SnPbSiO6 (space group P2) by DFT-PBE (remark: doubtful: it includes the strain energy of another functional's geometry) => formation energy -1.46 eV per atom
InGaO3 (space group R32) by DFT-PBE (remark: doubtful: it includes the strain energy of another functional's geometry) => formation energy -1.57 eV per atom